Computed values

r2SCAN meta-GGA gives vacancy-assisted Cr migration in IrSi in Pnma (Ir-site species + V_Ir pair, cell setting with b < a < c) a Bader charge of Cr (in the lowest state) of 0.87 e, a magnetic moment of Cr (in the lowest state) of 2.93 μB, a relaxation volume (in the lowest state) of -4.3 Å³, a shortest Cr-Si distance (in the lowest state) of 2.44 Å and a shortest Cr-Ir distance (in the lowest state) of 2.74 Å.